Calculated properties

* a-InZnO (In:Zn = 2:1), O atom (bonded to 2 In and 2 Zn; 3.68 Å from the defect) at an O vacancy (charge +2; the missing O was bonded to 3 In and 1 Zn; nearest metals Zn at 2.0 Å, In at 2.4 Å, In at 2.5 Å, In at 2.6 Å and In at 3.3 Å): LAK on r2SCAN geometries (remark: such values missed their lab check; a learned potential made the glass) electric quadrupole coupling constant C_Q of the O-17 nucleus -1.11 MHz
* a-InGaZnO (In:Ga:Zn = 10:1:1), O atom (bonded to 3 In and 1 Zn; 3.45 Å from the defect) at an O vacancy holding two H (charge +2; as one H on metal and a hydroxyl; the missing O was bonded to 2 In and 1 Ga; nearest metals Ga at 1.8 Å, In at 2.0 Å, In at 2.3 Å, In at 3.2 Å and In at 3.5 Å): LAK on r2SCAN geometries (remark: such values missed their lab check; a learned potential made the glass; the sign means little, as η is near 1) electric quadrupole coupling constant C_Q of the O-17 nucleus 2.24 MHz
* amorphous In-Ga oxide (In:Ga = 1:5), O atom (bonded to 3 Ga; 3.93 Å from the defect) at interstitial H (charge -1; as a hydroxyl; nearest metals Ga at 2.6 Å, In at 2.7 Å, Ga at 2.8 Å, Ga at 2.9 Å and Ga at 3.2 Å): LAK on r2SCAN geometries (remark: such values missed their lab check; a learned potential made the glass; metals trap two of the electrons, and in HSE06 such forms are almost never as stable as charge +1; includes a lasting rearrangement of the glass) electric quadrupole coupling constant C_Q of the O-17 nucleus 5.32 MHz
* low-density a-InGaZnO4 model with ρ = 5.53 g·cm⁻³, O atom (bonded to 2 In and 1 Ga; 3.78 Å from the defect) at an O vacancy with one H 2.5 Å away (charge -1; as H on metal; the missing O was bonded to 4 In; the metals nearest to the vacant site are In at 1.9 Å, In at 2.0 Å, In at 2.5 Å, In at 2.7 Å and Ga at 3.6 Å): LAK on r2SCAN geometries (remark: such values missed their lab check; a learned potential made the glass; metals trap two of the electrons, and in HSE06 such forms are almost never as stable as charge +1; includes a lasting rearrangement of the glass) electric quadrupole coupling constant C_Q of the O-17 nucleus 4.62 MHz
* a-InGaZnO (In:Ga:Zn = 1:1:2), O atom (bonded to 1 Ga and 2 Zn; 3.68 Å from the defect) at an O vacancy with one H 3.1 Å away (charge -1; as H on metal; the missing O was bonded to 2 Ga and 1 Zn; the metals nearest to the vacant site are In at 1.8 Å, Zn at 2.1 Å, Ga at 2.7 Å, In at 3.0 Å and Ga at 3.1 Å): DFT (r2SCAN) (remark: such values missed their lab check; a learned potential made the glass; it may ionize in a larger cell; metals trap two of the electrons, and in HSE06 such forms are almost never as stable as charge +1) electric quadrupole coupling constant C_Q of the O-17 nucleus 5.93 MHz, EFG tensor asymmetry 0.26
* a-InGaZnO (In:Ga:Zn = 5:1:6), O atom (bonded to 1 In, 1 Ga and 1 Zn; 2.90 Å from the defect) at an O vacancy holding one H (charge -1; as H on metal; the missing O was bonded to 2 In and 1 Ga; nearest metals Ga at 1.6 Å, In at 1.7 Å, In at 2.4 Å, Zn at 3.3 Å and Zn at 3.7 Å): DFT (r2SCAN) (remark: such values missed their lab check; a learned potential made the glass; it may ionize in a larger cell; metals trap two of the electrons, and in HSE06 such forms are almost never as stable as charge +1) electric quadrupole coupling constant C_Q of the O-17 nucleus 4.64 MHz, EFG tensor asymmetry 0.68
* amorphous Ga2O3, O atom (bonded to 2 Ga; to 3 Ga without the defect; 3.84 Å from the defect) at interstitial H (charge -1; as a hydroxyl; nearest metals Ga at 2.4 Å, Ga at 2.4 Å, Ga at 2.9 Å, Ga at 3.3 Å and Ga at 3.4 Å): LAK on r2SCAN geometries (remark: such values missed their lab check; a learned potential made the glass; metals trap two of the electrons; includes a lasting rearrangement of the glass) electric quadrupole coupling constant C_Q of the O-17 nucleus 4.72 MHz
* a-InGaO (In:Ga = 2:1), O atom (bonded to 2 In and 1 Ga; to 3 In and 1 Ga without the defect; 2.72 Å from the defect) at an O vacancy (charge 0; the missing O was bonded to 1 In and 2 Ga; nearest metals In at 1.5 Å, Ga at 1.9 Å, In at 3.2 Å, Ga at 3.2 Å and Ga at 3.4 Å): DFT (r2SCAN) (remark: such values missed their lab check; a learned potential made the glass; includes a lasting rearrangement of the glass) electric quadrupole coupling constant C_Q of the O-17 nucleus 5.29 MHz, EFG tensor asymmetry 0.21
* amorphous Ga-Zn oxide (Ga:Zn = 1:2), O atom (bonded to 3 Ga and 1 Zn at 1.88 to 2.14 Å), defect-free, quenched sample 6: HSE06 on r2SCAN geometries (remark: such values missed their lab check; a learned potential made the glass; the sign means little, as η is near 1) electric quadrupole coupling constant C_Q of the O-17 nucleus -2.65 MHz
* a-InGaZnO (In:Ga:Zn = 3:2:1), O atom (bonded to 1 In, 1 Ga and 2 Zn; 3.88 Å from the defect) at interstitial H (charge +1; as a hydroxyl; nearest metals In at 2.5 Å, Zn at 2.5 Å, Zn at 2.8 Å, In at 2.9 Å and In at 3.0 Å): LAK on r2SCAN geometries (remark: such values missed their lab check; a learned potential made the glass) electric quadrupole coupling constant C_Q of the O-17 nucleus -3.34 MHz
* a-InGaZnO (In:Ga:Zn = 3:1:2), O atom (bonded to 4 In; 3.12 Å from the defect) at an O vacancy holding two H (charge 0; as two H on metals; the missing O was bonded to 4 In; nearest metals In at 2.1 Å, In at 2.2 Å, In at 2.5 Å, In at 2.5 Å and Ga at 3.6 Å): LAK on r2SCAN geometries (remark: such values missed their lab check; a learned potential made the glass) electric quadrupole coupling constant C_Q of the O-17 nucleus -1.47 MHz
* a-InZnO (In:Zn = 1:3), O atom (bonded to 4 Zn; 3.22 Å from the defect) at interstitial H (charge +1; as a hydroxyl; nearest metals Zn at 2.4 Å, Zn at 2.5 Å, Zn at 2.7 Å, In at 2.8 Å and Zn at 3.0 Å): LAK on r2SCAN geometries (remark: such values missed their lab check; a learned potential made the glass) electric quadrupole coupling constant C_Q of the O-17 nucleus -2.04 MHz
* a-InGaO (In:Ga = 1:2), O atom (bonded to 1 In and 2 Ga; 3.13 Å from the defect) at an O vacancy (charge +2; the missing O was bonded to 2 In and 1 Ga; nearest metals Ga at 2.1 Å, In at 2.2 Å, In at 2.4 Å, Ga at 2.9 Å and Ga at 3.4 Å): DFT (r2SCAN) (remark: such values missed their lab check; a learned potential made the glass) electric quadrupole coupling constant C_Q of the O-17 nucleus 4.67 MHz, EFG tensor asymmetry 0.25
* a-InZnO (In:Zn = 1:5), O atom (bonded to 1 In and 3 Zn; to 1 In and 4 Zn without the defect; 3.26 Å from the defect) at interstitial H (charge -1; as a hydroxyl; nearest metals Zn at 2.3 Å, Zn at 2.3 Å, Zn at 2.6 Å, In at 2.6 Å and In at 2.6 Å): HSE06 on r2SCAN geometries (remark: such values missed their lab check; a learned potential made the glass; metals trap two of the electrons, and in HSE06 such forms are almost never as stable as charge +1) electric quadrupole coupling constant C_Q of the O-17 nucleus -2.66 MHz
* a-InGaZnO (In:Ga:Zn = 3:1:1), O atom (bonded to 4 In; 3.16 Å from the defect) at interstitial H (charge -1; as H on metal; nearest metals Zn at 1.9 Å, In at 1.9 Å, In at 2.1 Å, In at 3.1 Å and In at 3.2 Å): LAK on r2SCAN geometries (remark: such values missed their lab check; a learned potential made the glass; usually not the lowest form at this charge; includes a lasting rearrangement of the glass) electric quadrupole coupling constant C_Q of the O-17 nucleus 3.56 MHz
* a-GaZnO (Ga:Zn = 2:1), O atom (bonded to 2 Ga and 1 Zn; 1.91 Å from the defect) at interstitial H (charge +1; as a hydroxyl; nearest metals Zn at 2.4 Å, Ga at 2.4 Å, Ga at 2.6 Å, Zn at 2.6 Å and Ga at 2.8 Å): LAK on r2SCAN geometries (remark: such values missed their lab check; a learned potential made the glass; includes a lasting rearrangement of the glass) electric quadrupole coupling constant C_Q of the O-17 nucleus 4.96 MHz
* a-InZnO (In:Zn = 1:1), O atom (bonded to 4 In at 2.13 to 2.40 Å), defect-free, quenched sample 6: DFT (r2SCAN) (remark: such values missed their lab check; a learned potential made the glass) electric quadrupole coupling constant C_Q of the O-17 nucleus 2.31 MHz, EFG tensor asymmetry 0.79
* a-InGaZnO (In:Ga:Zn = 1:1:4), O atom (bonded to 1 Ga and 3 Zn at 1.85 to 2.19 Å), defect-free, quenched sample 5: HSE06 on r2SCAN geometries (remark: such values missed their lab check; a learned potential made the glass) electric quadrupole coupling constant C_Q of the O-17 nucleus -3.05 MHz
* a-InZnO (In:Zn = 5:1), O atom (bonded to 4 In; to 3 In without the defect; 2.90 Å from the defect) at an O vacancy holding one H (charge -1; as H on metal; the missing O was bonded to 4 In; nearest metals In at 1.9 Å, In at 2.0 Å, In at 2.3 Å, In at 2.9 Å and Zn at 3.7 Å): DFT (r2SCAN) (remark: such values missed their lab check; a learned potential made the glass; it may ionize in a larger cell; metals trap two of the electrons, and in HSE06 such forms are almost never as stable as charge +1) electric quadrupole coupling constant C_Q of the O-17 nucleus 3.61 MHz, EFG tensor asymmetry 0.30
* amorphous In-Ga-Zn oxide (In:Ga:Zn = 1:3:6), O atom (bonded to 2 Ga and 1 Zn; 3.59 Å from the defect) at an O vacancy (charge 0; the missing O was bonded to 1 Ga and 3 Zn; nearest metals Ga at 1.6 Å, Zn at 1.6 Å, Zn at 2.1 Å, Zn at 2.4 Å and Ga at 3.4 Å): LAK on r2SCAN geometries (remark: such values missed their lab check; a learned potential made the glass) electric quadrupole coupling constant C_Q of the O-17 nucleus 3.67 MHz
* a-InGaZnO (In:Ga:Zn = 1:4:1), O atom (bonded to 3 Ga; 2.94 Å from the defect) at interstitial H (charge -1; as a hydroxyl; nearest metals Zn at 2.4 Å, Ga at 2.5 Å, In at 2.6 Å, Zn at 2.7 Å and Zn at 2.7 Å): LAK on r2SCAN geometries (remark: such values missed their lab check; a learned potential made the glass; it may ionize in a larger cell; metals trap two of the electrons, and in HSE06 such forms are almost never as stable as charge +1) electric quadrupole coupling constant C_Q of the O-17 nucleus 5.47 MHz
* amorphous Ga-Zn oxide (Ga:Zn = 5:1), O atom (bonded to 3 Ga; 2.77 Å from the defect) at an O vacancy (charge +2; the missing O was bonded to 3 Ga; nearest metals Ga at 2.6 Å, Ga at 2.7 Å, Ga at 2.8 Å, Ga at 3.0 Å and Ga at 3.4 Å): DFT (r2SCAN) (remark: such values missed their lab check; a learned potential made the glass) electric quadrupole coupling constant C_Q of the O-17 nucleus 6.10 MHz, EFG tensor asymmetry 0.45
* a-InGaZnO (In:Ga:Zn = 1:3:2), O atom (bonded to 1 In and 2 Ga; 2.86 Å from the defect) at an O vacancy (charge +2; the missing O was bonded to 2 Ga and 1 Zn; nearest metals Ga at 1.9 Å, Zn at 2.1 Å, Ga at 2.6 Å, Ga at 3.2 Å and Zn at 3.3 Å): DFT (r2SCAN) (remark: such values missed their lab check; a learned potential made the glass) electric quadrupole coupling constant C_Q of the O-17 nucleus 5.03 MHz, EFG tensor asymmetry 0.17
* amorphous In2O3 (a-In2O3), O atom (bonded to 3 In; 3.89 Å from the defect) at interstitial H (charge +1; as a hydroxyl; nearest metals In at 2.6 Å, In at 2.7 Å, In at 3.1 Å, In at 3.3 Å and In at 3.4 Å): DFT (r2SCAN) (remark: such values missed their lab check; a learned potential made the glass; includes a lasting rearrangement of the glass) electric quadrupole coupling constant C_Q of the O-17 nucleus 5.45 MHz, EFG tensor asymmetry 0.45
* a-InGaO (In:Ga = 1:1), O atom (bonded to 1 In and 2 Ga; 2.87 Å from the defect) at an O vacancy with one H 2.1 Å away (charge -1; as H on metal; the missing O was bonded to 2 In and 1 Ga; the metals nearest to the vacant site are Ga at 1.6 Å, In at 2.0 Å, In at 2.2 Å, In at 3.7 Å and Ga at 3.7 Å): DFT (r2SCAN) (remark: such values missed their lab check; a learned potential made the glass; it may ionize in a larger cell; metals trap two of the electrons, and in HSE06 such forms are almost never as stable as charge +1) electric quadrupole coupling constant C_Q of the O-17 nucleus 5.43 MHz, EFG tensor asymmetry 0.38
* amorphous Ga-Zn oxide (Ga:Zn = 1:1), O atom (bonded to 1 Ga and 3 Zn; 2.92 Å from the defect) at interstitial H (charge -1; as a hydroxyl; nearest metals Zn at 2.2 Å, Zn at 2.5 Å, Ga at 2.7 Å, Ga at 2.8 Å and Ga at 3.0 Å): DFT (r2SCAN) (remark: such values missed their lab check; a learned potential made the glass; metals trap two of the electrons) electric quadrupole coupling constant C_Q of the O-17 nucleus 2.92 MHz, EFG tensor asymmetry 0.76
* a-InGaO (In:Ga = 3:1), O atom (bonded to 3 In; 2.74 Å from the defect) at an O vacancy holding one H (charge +1; as H on metal; the missing O was bonded to 4 In; nearest metals In at 1.9 Å, In at 2.3 Å, In at 2.6 Å, In at 2.8 Å and In at 3.3 Å): LAK on r2SCAN geometries (remark: such values missed their lab check; a learned potential made the glass) electric quadrupole coupling constant C_Q of the O-17 nucleus 4.52 MHz
* a-InGaZnO (In:Ga:Zn = 2:1:2), O atom (bonded to 1 In, 1 Ga and 1 Zn at 1.82 to 2.17 Å), defect-free, quenched sample 5: HSE06 on r2SCAN geometries (remark: such values missed their lab check; a learned potential made the glass) electric quadrupole coupling constant C_Q of the O-17 nucleus 5.50 MHz
* a-InGaZnO (In:Ga:Zn = 5:1:3), O atom (bonded to 2 Ga and 1 Zn; 3.70 Å from the defect) at interstitial H (charge -1; as a hydroxyl; nearest metals Zn at 2.6 Å, In at 2.6 Å, Ga at 2.6 Å, Zn at 2.6 Å and Ga at 2.7 Å): LAK on r2SCAN geometries (remark: such values missed their lab check; a learned potential made the glass; it may ionize in a larger cell; metals trap two of the electrons, and in HSE06 such forms are almost never as stable as charge +1; includes a lasting rearrangement of the glass) electric quadrupole coupling constant C_Q of the O-17 nucleus 3.16 MHz
* a-GaZnO (Ga:Zn = 1:5), O atom (bonded to 1 Ga and 2 Zn; 3.50 Å from the defect) at an O vacancy with one H 2.3 Å away (charge -1; as H on metal; the missing O was bonded to 2 Ga and 1 Zn; the metals nearest to the vacant site are Ga at 1.6 Å, Ga at 1.8 Å, Zn at 2.5 Å, Zn at 2.9 Å and Zn at 3.3 Å): HSE06 on r2SCAN geometries (remark: such values missed their lab check; a learned potential made the glass; metals trap two of the electrons, and in HSE06 such forms are almost never as stable as charge +1) electric quadrupole coupling constant C_Q of the O-17 nucleus 6.00 MHz
* a-InGaZnO (In:Ga:Zn = 2:1:3), O atom (bonded to 2 In and 1 Zn; 3.58 Å from the defect) at an O vacancy (charge 0; the missing O was bonded to 2 In and 1 Zn; nearest metals In at 1.7 Å, In at 2.2 Å, Zn at 2.4 Å, In at 3.0 Å and In at 3.1 Å): HSE06 on r2SCAN geometries (remark: such values missed their lab check; a learned potential made the glass) electric quadrupole coupling constant C_Q of the O-17 nucleus 4.66 MHz
* amorphous In-Ga-Zn oxide (In:Ga:Zn = 4:1:1), O atom (bonded to 2 In and 1 Ga at 1.82 to 2.14 Å), defect-free, quenched sample 5: DFT (r2SCAN) (remark: such values missed their lab check; a learned potential made the glass; the sign means little, as η is near 1) electric quadrupole coupling constant C_Q of the O-17 nucleus -4.72 MHz, EFG tensor asymmetry 0.99